- model SiOCH: methylated a-SiO<sub>2</sub>, 2.8 Si-CH<sub>3</sub> nm⁻², 1.4 OH nm⁻², reaction RuCpEt(CO)2 → Ru(C5H5)Et(CO)* + CO (RuCpEt(CO)2 = dicarbonyl(cyclopentadienyl)(ethyl)ruthenium) at a full inhibitor layer of bis(dimethylamino)dimethylsilane (bound by SiMe2(NMe2)2 + H* → SiC4H12N* + C2H7N; 0.7 per nm²), 1.45 nm² cell: r2SCAN+rVV10 (remark: not checked against measurements; one patch of a glass that a learned potential made; the slab may have a lower form) ΔE<sub>rxn</sub> (separated reactants → adsorbed products) 2.01 eV, reaction energy between isolated reactants and isolated products 1.97 eV
- the reaction NH3* + F* → NH2* + HF* on Si-terminated hexagonal MoSi2(10-11): RPBE//rev-vdW-DF2 (remark: not checked against measurements) Δ<sub>r</sub>E for separately adsorbed species 0.68 eV
- bond scission of adsorbed CF<sub>3</sub>C(O)<sub>2</sub>CHC(O)CF<sub>2</sub>O that gives CF<sub>3</sub>C(O)<sub>2</sub>CHC(O)CFO* and F* on copper (111): r2SCAN+rVV10//rev-vdW-DF2 (remark: not checked against measurements) Δ<sub>r</sub>E for separately adsorbed species -0.62 eV
- W(110) with 8.0 F per nm² on its terrace, etch step *WOF2 + *F → WOF3(g) (the W is an adatom, and takes F from the terrace), 1.13 nm² cell: RPBE//r2SCAN+rVV10 (remark: not checked against measurements) ΔE<sub>rxn</sub> before desorption of the products -0.19 eV
- bond scission of adsorbed CH<sub>2</sub>CCH that gives CH<sub>2</sub>CC* and H* on molybdenum (111): r2SCAN+rVV10//rev-vdW-DF2 (remark: not checked against measurements) Δ<sub>r</sub>E for separately adsorbed species -0.40 eV
- dissociation of adsorbed TiBr<sub>4</sub> into adsorbed TiBr<sub>3</sub> and Br on Si/Ti-terminated C54 TiSi<sub>2</sub>(131) (a < b < c setting): RPBE//rev-vdW-DF2 (remark: this method puts whole depositions too far uphill) Δ<sub>r</sub>E for separately adsorbed species -1.28 eV
- Si(100)-(2×1) passivated with one H per dimer atom (two per dimer), etch step (*O)(*Si)(*SiH)SiH + F2(g) → (*O)(*Si)SiHF + *SiHF (F2 breaking the Si-Si dimer bond; O inserted in one of its back bonds), 1.18 nm² cell: r2SCAN+rVV10 (remark: not checked against measurements) reaction energy referenced to the separated reactants -8.37 eV, product energy relative to the isolated reactants, at the most favourable site found -8.45 eV
- the reaction H2O* → OH* + H* on Ru(0001) precovered with 11.8 O per nm², 1.02 nm² cell: optB88-vdW//rev-vdW-DF2 (remark: not checked against measurements; the layer rearranges into a higher form than its reference, and a lower one may exist) Δ<sub>r</sub>E for separately adsorbed species 0.92 eV
- OSG (SiCOH) with one methyl group per three Si atoms (modeled as Si<sub>30</sub>C<sub>10</sub>O<sub>55</sub>H<sub>30</sub>), reaction Si-O + NH3 → Si-NH2 + H-O of one molecule with one Si-O bond, mean over 3 typical bonds: r2SCAN+rVV10 (remark: this method missed its lab check on reaction energies; the glass is a bond-switching model) E(product) − E(empty glass) − E(free molecule) 1.03 eV
- Ag(111) with 3.5×10¹⁴ cm⁻² Cl adsorbed on the terrace, etch step *AgCl + *Cl → AgCl2(g) (the Ag is an adatom, and takes Cl from the terrace), 1.15 nm² cell: RPBE//r2SCAN+rVV10 (remark: not checked against measurements; the open-shell product is less sure) ΔE<sub>rxn</sub> (to separated products) 1.62 eV, E<sub>des</sub> of the product from its lowest-energy adsorbed state found 1.96 eV
- CH<sub>3</sub>I* → CH<sub>3</sub>* + I* on the Si-terminated NiSi<sub>2</sub>(111) surface: RPBE//rev-vdW-DF2 (remark: not checked against measurements) Δ<sub>r</sub>E for separately adsorbed species -1.79 eV
- bond scission of adsorbed CHCHCHC(CH)CHC that gives CCHCHC(CH)CHC* and H* on rhodium (111): rev-vdW-DF2 (remark: not checked against measurements) Δ<sub>r</sub>E for separately adsorbed species -0.14 eV
- scission of surface-bound CCN into surface-bound CN and a carbon adatom on the Si termination of CoSi<sub>2</sub>(111): optB88-vdW//rev-vdW-DF2 (remark: not checked against measurements; the surface itself rearranges) Δ<sub>r</sub>E for separately adsorbed species 0.80 eV
- hydroxylated m-ZrO<sub>2</sub>(-111) with 4.5 bridging OH/nm², reaction Ru(tmm)(CO)3 → Ru(tmm)(CO)2* + CO (Ru(tmm)(CO)3 = tricarbonyl(trimethylenemethane)ruthenium) at a full inhibitor layer of 3-hexyne (bound by hexyne + H* → C6H11*; 3.0 per nm²), less one molecule per cell,, 1.33 nm² cell: rev-vdW-DF2//r2SCAN+rVV10 (remark: not checked against measurements; the reference layer relaxed to a lower form) ΔE<sub>rxn</sub> (separated reactants → adsorbed products) 1.38 eV
- acac* → CH<sub>3</sub>C(O)CHC(CH<sub>2</sub>)O* + H* step on the Ni/Si-terminated (111) facet of NiSi, acac: acetylacetonate: r2SCAN+rVV10//rev-vdW-DF2 (remark: not checked against measurements) Δ<sub>r</sub>E for separately adsorbed species -0.35 eV
- cleavage of CHCHCCCH* into CHCCCH* and CH* on IrSi(011) terminated by Si (axis convention b < a < c): r2SCAN+rVV10//rev-vdW-DF2 (remark: not checked against measurements) Δ<sub>r</sub>E for separately adsorbed species 1.42 eV